First-principles data

1. bare (-111) surface of monoclinic HfO2, Hf atom (bonded to 4 Cl, and to 2 O of the surface) of intact adsorbed HfCl4, adsorbed at a surface density of 0.76 × 10¹⁴ per cm²: r2SCAN ΔSCF on r2SCAN+rVV10 geometries (remark: not checked against measurements; partly dissociated, with a bond stretched by over 18%; less sure for a transition metal in a compound) E_B(Hf 4f7/2) − E_B(Hf 4f7/2 of Hf bonded to 4 Cl in gas-phase HfCl4) -1.95 eV, initial-state component of the Hf 4f7/2 binding energy shift with respect to Hf coordinated by 4 Cl atoms in gaseous HfCl4 -0.66 eV, final-state term of ΔBE(Hf 4f7/2) vs. gas-phase HfCl4 (reference Hf bonded to 4 Cl) -1.29 eV
2. elementary step CH2C(O)CCO* + * → CHC(O)CCO* + H* on Ir(211): rev-vdW-DF2 (remark: not checked against measurements) ΔE_rxn (species adsorbed separately) -0.11 eV
3. gaseous HfF(NMe2), name: (dimethylamido)fluorohafnium: binary-encounter-Bethe (BEB) theory on Hartree-Fock orbitals with an ωB97M-V threshold (remark: not checked against measurements; Hartree-Fock's electronic state may differ from DFT's) electron-impact ionisation rate coefficient for Maxwellian electrons at kT = 2 eV 1.6e-15 m³/s, electron-impact ionisation rate coefficient for Maxwellian electrons at kT = 3 eV 7.3e-15 m³/s, electron-impact ionisation rate coefficient for Maxwellian electrons at kT = 5 eV 2.9e-14 m³/s, electron-impact ionisation rate coefficient for Maxwellian electrons at kT = 10 eV 1.1e-13 m³/s
4. CH2CHC(CCH)CHC* + O* → CHCHC(CCH)CHC* + OH* step on the (10-15) surface of Ru: harmonic transition-state theory on r2SCAN+rVV10//rev-vdW-DF2 (remark: the same calculation in rev-vdW-DF2 missed its lab check on barriers) log10 of the forward rate coefficient in s⁻¹ per surface site at 200 °C, for unit coverages of the reactants -4.4, log10 of the forward rate coefficient in s⁻¹ per surface site at 300 °C, for unit coverages of the reactants -1.3, log10 of the forward rate coefficient in s⁻¹ per surface site at 400 °C, for unit coverages of the reactants 0.9, log10 k_b (s⁻¹ per site, unit coverages) at 300 °C 1.6
5. S-phase MgCuAl2: r2SCAN+SOC (remark: not checked against measurements) areal ballistic conductance for transport normal to the (111) plane 0.649 ×10¹⁵ S/m², mean ballistic G/A, averaged over all planes 0.614 ×10¹⁵ S/m²
6. reaction Ru(tmm)(CO)3* → Ru(CO)3* + tmm* on Ru/Si-terminated CsCl-type RuSi(110), tmm: trimethylenemethane: r2SCAN+rVV10//rev-vdW-DF2 (remark: the same calculation in rev-vdW-DF2 missed its lab check; the saddle is mainly another motion than the bond's breaking) activation energy from the adsorbed reactant 1.47 eV, E_TS − E(gas-phase reactant) 0.84 eV
7. a-SiO2 with a surface OH coverage of 4.1 per nm², reaction O-H* + RuO4 → O-RuO3(OH)* at a full inhibitor layer of 2,2,6,6-tetramethyl-3,5-heptanedione (enol) (bound by Hthd + OH* → C11H19O2* + H2O; 1.4 per nm²), 1.45 nm² surface unit cell: r2SCAN+rVV10 (remark: one patch of a glass that a learned potential made; the reference layer relaxed to a lower form; the slab has a lower form) transition-state Bader charge of the reacting H atom 0.65 e, transition-state Bader charge of the reacting Ru atom 2.41 e
8. the gas-phase dissociation Mo(EtCp)(CO)2⁺ (rearranged) → Mo(CO)2⁺ + EtCp: ωB97M-V//ωB97X-D3(BJ) (remark: not checked against measurements; a ground state's spin is unsure) dissociation energy D_0 4.55 eV
9. elementary step BOH* + * → OH* + B* on Mo(111): optB88-vdW//rev-vdW-DF2 (remark: the same calculation in rev-vdW-DF2 missed its lab check) activation energy from the adsorbed reactant 0.66 eV
10. one Br atom replacing one Si atom 0.6 Å under the Si-terminated (111) face of TiSi2 in the C54 structure, lattice parameters a < b < c, Br moves off the lattice site on relaxation: BEEF-vdW on rescaled rev-vdW-DF2 geometries (remark: the same calculation in rev-vdW-DF2 missed its lab check on pure metals; the clean surface is partly reconstructed) reaction energy for substituting Br for Si, consuming HBr(g) and yielding ½ H2(g) and Si(s) -0.66 eV, segregation energy ΔE_seg referenced to a like site 4.4 Å beneath the surface (negative values favour this site) -3.22 eV
11. CNC(CH3)(O)NC(a) → CH3C(O)NC(a) + CN(a) on the rhodium (111) surface: RPBE//rev-vdW-DF2 (remark: not checked against measurements) ΔE_rxn (species adsorbed separately) -0.95 eV
12. Hf(NEtMe)4 adsorbed on a free monolayer of WSe2, intact molecule, surface coverage 0.66 nm^-2: HSE06-D3//r2SCAN+rVV10 (remark: not checked against measurements) ΔE_ads (negative means binding) -1.37 eV
13. c-indium(III) oxide, B in an interstitial position, atoms exchanged with reservoirs of the pure elements: r2SCAN with HSE06 band edges (remark: a lower state may be missing; an unsure finite-size correction; not checked against measurements) formation energy ΔE_f with the Fermi level at the center of the bandgap -4.34 eV, most stable charge state with the Fermi level at midgap 3 e
14. aqueous-phase conversion of [Ge(C2H3O2)(OH)4]⁻ to [Ge(C2H3O2)(OH)5]²⁻ that consumes H2O and liberates H⁺, ligand, in any protonation state: acetate: DLPNO-CCSD(T)/CBS//B3LYP-D4 plus ωB97M-V/SMD solvation with no outer waters and a literature proton hydration energy (remark: the same calculation in ωB97M-V/SMD missed its lab check; the method's mean absolute error on like measurements is 4.4 log units) −log₁₀ K_a (T = 25 °C) 22.2
15. gas-phase dissociative ionization e⁻ + InMe2(tBu) → InMe(tBu)⁺ + CH3 + 2 e⁻: r2SCAN-D4//ωB97X-D3(BJ) (remark: not checked against measurements) E_th (thermochemical, 0 K) 8.04 eV
16. zinc-blende GeSi, Pt incorporated on the Ge sublattice: HSE06 (remark: spin-orbit coupling matters here, and is left out; less sure for a partly filled d or f shell) transition level ε(+1/0) measured from the VBM 0.12 eV, donor ionization energy (+1/0) 0.98 eV, acceptor ionization energy (0/-1) 0.65 eV, transition level ε(0/-1) measured down from the CBM 0.44 eV
17. c-CeO2(110) (fluorite, Fm-3m, free-standing slab, 8 cation layers), in-plane lattice constants optimized, areas taken before relaxation, unpassivated: r2SCAN+rVV10 (remark: not checked against measurements; the k-mesh can miss a band edge) E_vac − E_VBM averaged over both surfaces 5.25 eV, χ (mean of both faces) 3.33 eV, calculated bandgap energy (counting any surface states) 1.92 eV
18. 1,2,4-triazole adsorbed on TiN(111), with a full layer of O in the places of the next N, and H on one O in three, intact molecule, surface coverage 1.08 nm^-2: rev-vdW-DF2 (remark: not checked against measurements; an idealized termination) ΔE_ads (negative means binding) -0.90 eV
19. clean W(110) surface, reaction [C2H3O2]* + Mo(NtBu)2(NMe2)2 → NMe2* + [C2H3O2]Mo(NtBu)2(NMe2)* (Mo(NtBu)2(NMe2)2 = bis(tert-butylimido)bis(dimethylamido)molybdenum) at a full inhibitor layer of acetic acid (bound by AcOH → C2H3O2* + ½ H2; 7.4 per nm²), 1.48 nm² surface unit cell: r2SCAN+rVV10 (remark: not checked against measurements; from a constrained structure, not a true saddle) saddle-point energy relative to the isolated reactants 6.60 eV, activation energy from the adsorbed state 7.29 eV
20. gaseous ZnCpMe, name: (cyclopentadienyl)(methyl)zinc: ωB97X-D3(BJ) distance from the Zn centre to the nearest ligand C atom 1.946 angstrom, center-to-ligand d_max(Zn–C) 2.276 angstrom, angle between the Zn–C bond and the Zn–Cp centroid vector 180 °
21. clean Pt(111) surface, one impact of a neutral 14.3 eV Xe atom, impact at 45° to the surface normal on a slab at 0 K, incoming line at perpendicular distances of 0.70 and 1.57 Å from two uppermost Pt atoms, depth positive below the highest host atom and negative above: r2SCAN molecular dynamics (remark: one trajectory, not a mean) ΔE_pot(t = 90.5 fs) 6.99 eV, ΔE_pot(t = 94.6 fs) 7.42 eV, ΔE_pot(t = 141.6 fs) 4.70 eV, ΔE_pot(t = 187.1 fs) 5.28 eV, ΔE_pot(t = 209.8 fs) 5.07 eV, ΔE_pot(t = 255.5 fs) 5.15 eV
22. gaseous GaCl2(StBu)⁻, doublet, anion of: (tert-butanethiolato)dichlorogallium: ωB97X-D3(BJ) highest Cl Hirshfeld spin population 0.10, Hirshfeld spin population on the tert-butanethiolato ligand 0.17
23. a 2-atom Au cluster on θ-TaN(0001), with a full layer of NH in the places of the next N, unreacted with the surface: RPBE (remark: the same calculation in r2SCAN+rVV10 missed its lab check; an idealized termination) energy of the heaped or upright form less the flat-lying form -0.10 eV
24. hydroxylated α-Al2O3(0001) surface with 15.3 bridging OH groups per nm², intact adsorbed acetic acid, adsorbed at a surface density of 0.73 × 10¹⁴ per cm²: r2SCAN on r2SCAN+rVV10 geometries ΔE_vac relative to the adsorbate-free surface 0.00 eV
25. InGaZnO4 in a low-density amorphous state at 5.53 g/cm³, In atom (bonded to 6 O at 2.13 to 2.38 Å), non-defective cell, melt-quench realization 7: LAK on r2SCAN geometries (remark: such values missed their lab check, which had only other elements; a learned potential made the glass) ¹¹⁵In NQCC (C_Q) 150 MHz
26. α-AlF3(01-12) with one extra AlF3 formula unit, reaction Al(acac)* + F* + Hacac(g) → Al(acac)2* + HF(g) at the added Al atom (originally bonded to 5 F), surface unit cell of 1.92 nm²: HSE06-D3(BJ)//r2SCAN+rVV10 (remark: not checked against measurements; a state may be metastable) ligand uptake energy (negative = exothermic) -0.76 eV
27. 4H-silicon carbide (P63mc, No. 186), Au incorporated on the Si sublattice, Wyckoff site 2b, CN = 4 (C), d_avg = 1.89 Å, elemental reservoirs: r2SCAN with HSE06 band edges (remark: not checked against measurements) formation energy ΔE_f with the Fermi level at the center of the bandgap 6.55 eV, most stable charge state with the Fermi level at midgap 0.00 e
28. V_O near the a-HfO2/a-InGaZnO4 interface, 0.5 Å into the amorphous InGaZnO4 from interface 2, total charge +1, reaction: H in the O vacancy → the vacancy + H on a nearby anion: r2SCAN + harmonic transition-state theory (remark: one path at one site in one model; the products have a lower arrangement; only H's modes are counted; no tunnelling; not checked against measurements) ratio of reverse rate constants for H and D, k_r(H)/k_r(D), at 125 °C 4.0, ratio of reverse rate constants for H and D, k_r(H)/k_r(D), at 400 °C 2.4
29. thermal ALD of PtSi on Si-terminated PtSi(011) (b < a < c setting) using PtF6 followed by SiH3Cl, doses: 10 Pa for 2 s then 100 Pa for 10 s, with 5 s purges: a mean-field microkinetic model on RPBE//rev-vdW-DF2 (worse than guessing on published processes) (remark: this model missed its lab check; some by-products' volatility is assumed; saturation is unsure, as dense layers rebuild the surface; no growth of PtSi, with solid PtF4 favoured; that may be false, as this functional puts deposition too far uphill) net Pt gain per ALD cycle at a substrate temperature of 100 °C 0.00 atoms/nm², net Si gain per ALD cycle at a substrate temperature of 100 °C 0.00 atoms/nm²
30. gaseous (diethylamino)trimethylsilane (SiMe3(NEt2)), C atom (bonded to 2 H, N and C; one of 2 alike), isolated molecule: r2SCAN+rVV10 min. C-H bond distance 1.09 angstrom, max. C-H bond distance 1.10 angstrom, C-N bond distance 1.45 angstrom, bond distance R(C–C) 1.53 angstrom
31. clean W(110) vs. methylated amorphous SiO2 as a proxy for SiOCH, with Si-CH3 and OH densities of 2.8 and 1.4 nm⁻², initial uptake of tetrakis(dimethylamido)hafnium after the inhibitor 3-hexyne (100 Pa; a full layer wherever it stays), precursor pressure at the surface 10 Pa: transition-state theory on r2SCAN+rVV10 (no better than guessing on published processes) (remark: this method missed its lab check on sticking probabilities; first steps on ideal surfaces, not a film's selectivity; one patch of a glass that a learned potential made; the slab may have a lower form; this approach missed its lab check on selectivity; uptake on SiOCH may be too high; uptake on W(110) is rough) base-10 logarithm of the uptake rate on W(110) relative to SiOCH at 150 °C -22.1, base-10 logarithm of the uptake rate on W(110) relative to SiOCH at 250 °C -19.9, base-10 logarithm of the uptake rate on W(110) relative to SiOCH at 350 °C -18.4
32. AlN(10-10) surface terminated by one NH2 per top-layer Al and one H per top-layer N, reaction N-H* + Sn(NMe2)4 → N-Sn(NMe2)3* + HNMe2 (first ligand exchange), surface cell area 0.93 nm²: ωB97M-V//r2SCAN+rVV10 (remark: r2SCAN+rVV10 missed its lab check on barriers; a higher saddle may lie on the way; a lower path may exist; crowded by its periodic images) activation barrier relative to the adsorbed state 1.01 eV, energy of the transition state above the separated reactants 0.07 eV, reverse reaction barrier relative to the adsorbed product state 0.73 eV, effective energy barrier including the desorption step (largest climb from any state to any later state) 1.01 eV